Task: estimate the PBE+U result for Eu2Zn5In [Cmcm].
Answer: net magnetic moment 1.82 μB/atom